First-principles data

RhIrScMg (F4̄3m) by HSE12s => density of states N(E) averaged over approximately EF ± 0.2 eV 0.297 states/eV per atom, average electron speed at the Fermi level 10.47 10⁵ m/s
MnRh2Al3 (P4/mmm), +3% biaxial strain in the (110) plane, other dimensions held by LDA => density of states N(E) averaged over approximately EF ± 0.2 eV 0.352 states/eV per atom, spin polarization around the Fermi energy -9.51 %, max. atomic spin moment ms 2.390 μ_B
SnTe₂ (R3̄m) by HSE12 => density of states N(E) averaged over approximately EF ± 0.2 eV 0.354 states/eV per atom, average electron speed at the Fermi level 5.560 10⁵ m/s
RhRuZrAg (F4̄3m), at the lattice parameters of MgZrRuRh by HSE06 => density of states N(E) averaged over approximately EF ± 0.2 eV 0.806 states/eV per atom, average electron speed at the Fermi level 3.902 10⁵ m/s
TiMoSi3C5 (P3m1), -1% biaxial strain in the (0001) plane by WC => density of states N(E) averaged over approximately EF ± 0.2 eV 0.302 states/eV per atom
BiVNbTi (I4/mmm), +1% biaxial strain parallel to (100), zero out-of-plane strain by r²SCAN => density of states N(E) averaged over approximately EF ± 0.2 eV 0.716 states/eV per atom, energy difference ΔE with respect to the unstrained lattice 3.371 meV atom⁻¹, average in-plane stress (tensile positive) 2.947 GPa
RhYC₂ (Amm2), +2% [010] uniaxial strain by r2SCAN+D3(BJ)-ATM+SOC => density of states N(E) averaged over approximately EF ± 0.2 eV 0.185 states/eV per atom, average electron speed at the Fermi level 3.700 10⁵ m/s, energy difference ΔE with respect to the unstrained lattice 3.526 meV atom⁻¹, σ (uniaxial, tension positive) 4.283 GPa
TiZr3N4 (Pmmm) by LDA => density of states N(E) averaged over approximately EF ± 0.2 eV 0.354 states/eV per atom
SiTe₂F₅ (C2/m) by r2SCAN+D3(BJ) => density of states N(E) averaged over approximately EF ± 0.2 eV 0.193 states/eV per atom
K2AuBr2Cl2 (Cmmm) by r2SCAN+D4+SOC => density of states N(E) averaged over approximately EF ± 0.2 eV 0.458 states/eV per atom
Ga₂FeSi (P6₃/mmc), -3.6% biaxial strain parallel to (0001) by HISS => density of states N(E) averaged over approximately EF ± 0.2 eV 0.243 states/eV per atom, energy difference ΔE with respect to the unstrained lattice 53.92 meV atom⁻¹, average in-plane stress (tensile positive) -19.70 GPa
GaCr₂ (I4/mmm) by HSE06 => density of states N(E) averaged over approximately EF ± 0.2 eV 0.442 states/eV per atom, average electron speed at the Fermi level 5.027 10⁵ m/s, Hill-averaged shear modulus GH 129.5 GPa, polycrystalline Young's modulus (Hill) 323.1 GPa, single-crystal elastic constant C11 403.9 GPa, single-crystal elastic constant C12 127.6 GPa
Ta₃CN₂ (Amm2) by vdW-DF2 => density of states N(E) averaged over approximately EF ± 0.2 eV 0.236 states/eV per atom
LiO₈ (C2), -2.4% biaxial strain parallel to (001) by r²SCAN => density of states N(E) averaged over approximately EF ± 0.2 eV 0.245 states/eV per atom, energy difference ΔE with respect to the unstrained lattice 4.192 meV atom⁻¹, average in-plane stress (tensile positive) -3.071 GPa
Cu₄Ni (I4/m), +2.4% biaxial strain parallel to (001) by PBEsol => density of states N(E) averaged over approximately EF ± 0.2 eV 0.437 states/eV per atom, energy difference ΔE with respect to the unstrained lattice 5.524 meV atom⁻¹, average in-plane stress (tensile positive) 3.086 GPa
SrAgO2 (P4/mmm) by PBEsol => density of states N(E) averaged over approximately EF ± 0.2 eV 0.157 states/eV per atom, average electron speed at the Fermi level 8.139 10⁵ m/s, Hill-averaged shear modulus GH 53.44 GPa, polycrystalline Young's modulus (Hill) 137.4 GPa, single-crystal elastic constant C11 282.0 GPa, single-crystal elastic constant C12 114.8 GPa
NiRh₅ (P4/mmm) by PBEsol => density of states N(E) averaged over approximately EF ± 0.2 eV 1.452 states/eV per atom
V6WSn (Pm-3) by r²SCAN => density of states N(E) averaged over approximately EF ± 0.2 eV 0.810 states/eV per atom
Ir₂Ru (I4/mmm) by PBEsol => density of states N(E) averaged over approximately EF ± 0.2 eV 0.824 states/eV per atom, average electron speed at the Fermi level 6.552 10⁵ m/s, isotropically averaged Drude plasma energy 9.191 eV, in-plane Drude plasma frequency 9.630 eV, unscreened plasma frequency along c 8.244 eV, direction-averaged ρλ 4.561 10⁻¹⁶ Ω m²
BaAuZn2 (R-3m) by r2SCAN+SOC => density of states N(E) averaged over approximately EF ± 0.2 eV 0.624 states/eV per atom, average electron speed at the Fermi level 5.271 10⁵ m/s
CuCo₂Nb₃ (P3̄m1) by HISS => density of states N(E) averaged over approximately EF ± 0.2 eV 0.490 states/eV per atom
AlNiCrTi (F4̄3m), -1.2% [001] uniaxial strain by AM05+SOC => density of states N(E) averaged over approximately EF ± 0.2 eV 1.803 states/eV per atom, max. atomic spin moment ms 1.553 μ_B, largest magnitude of the atomic orbital moment μL 0.021 μ_B
Ti2SSe3 (Pm) by BEEF-vdW => density of states N(E) averaged over approximately EF ± 0.2 eV 0.246 states/eV per atom
TaW5 (Cmmm), -3.6% uniaxial strain along [001] by r2SCAN+D3(BJ) => density of states N(E) averaged over approximately EF ± 0.2 eV 0.327 states/eV per atom, energy difference ΔE with respect to the unstrained lattice 24.89 meV atom⁻¹, σ (uniaxial, tension positive) -13.94 GPa
Al₂GaZnLa (Imm2) by r²SCAN => density of states N(E) averaged over approximately EF ± 0.2 eV 0.257 states/eV per atom, isotropically averaged Drude plasma energy 3.573 eV, direction-averaged ρλ 27.76 10⁻¹⁶ Ω m²
Bi₂CoO₆ (P3̄1m), +2.4% axial strain along [0001] at fixed cross-section by r2SCAN+rVV10 => density of states N(E) averaged over approximately EF ± 0.2 eV 0.284 states/eV per atom, spin polarization around the Fermi energy -94.22 %, max. atomic spin moment ms 2.715 μ_B, energy difference ΔE with respect to the unstrained lattice 3.135 meV atom⁻¹, σ (uniaxial, tension positive) 3.336 GPa
InAgSe (Cmcm), at the lattice parameters of KInSe by PBEsol => density of states N(E) averaged over approximately EF ± 0.2 eV 0.181 states/eV per atom
Cr₂Ti₃ (R3̄m), at the lattice parameters of Ti₃Mo₂ by BEEF-vdW => density of states N(E) averaged over approximately EF ± 0.2 eV 1.078 states/eV per atom
β-AlNi, +2% axial strain along [110] at fixed cross-section by LDA => density of states N(E) averaged over approximately EF ± 0.2 eV 0.403 states/eV per atom, average electron speed at the Fermi level 7.195 10⁵ m/s, energy difference ΔE with respect to the unstrained lattice 4.740 meV atom⁻¹, σ (uniaxial, tension positive) 6.441 GPa
Ni₂Fe₃ (C2/m) by AM05 => density of states N(E) averaged over approximately EF ± 0.2 eV 1.133 states/eV per atom, spin polarization around the Fermi energy -46.07 %, max. atomic spin moment ms 2.502 μ_B [experimental value: Fe0.6Ni0.4 (alloy, Fm-3m): ordered moment 2.44 μB (polycrystal, for Fe, 298 K, disordered, neutron scattering)]
Mo2CrMn3 (R-3m), +1% biaxial strain in the (0001) plane, other dimensions held by MS-PBEl => density of states N(E) averaged over approximately EF ± 0.2 eV 1.333 states/eV per atom, energy difference ΔE with respect to the unstrained lattice 3.749 meV atom⁻¹, average in-plane stress (tensile positive) 5.940 GPa
CuHgCa₂P₂ (P6̄m2) by vdW-DF2 (remark: doubtful: it relaxed to a cell whose proportions differ from the given one's by over 8%) => density of states N(E) averaged over approximately EF ± 0.2 eV 0.424 states/eV per atom